DFT results

formula & space group & method & effective mass of electrons [m₀] \\
\hline
CaAu2F8 & I422 & r2SCAN & 2.50 \\
BrI2PZn3 & Pm & r2SCAN+rVV10 & 0.23 \\
LiNi2O4 & Imma & r2SCAN+U & 2.60 \\
C26H24MnN6O2S2 & P-1 & r2SCAN+rVV10 & 5.70 \\
potassium indium iodide KIn2I3 & I4/mmm & r2SCAN+rVV10 & 0.36 \\
yttrium manganese sulfide Y2MnS4 & Fd-3m & r2SCAN & 0.56 \\
strontium lanthanum silver sulfide SrLaAgS3 & Pnma & r2SCAN+rVV10 & 0.96 \\
francium potassium bismuth antimonide Fr4K2BiSb & P-6m2 & r2SCAN+rVV10 & 0.12 \\
Ba3GeO5 & P4/ncc & r2SCAN & 0.46 \\
Ba2H2O3 & C2/m & r2SCAN & 0.72 \\
AsCuO6Sb & C2/c & r2SCAN & 4.90 \\
I2NpO2Pr & P4mm & r2SCAN+rVV10 & 10.00 \\
B2GeLa2O8 & Pbcn & r2SCAN & 1.40 \\
ordered Cd0.5Zn0.5O & Pc & r2SCAN & 0.16 \\
barium arsenide BaAs2 & P21/c & r2SCAN+rVV10 & 0.44 \\
barium tantalum oxide BaTa2O6 & C2/m & r2SCAN & 1.20 \\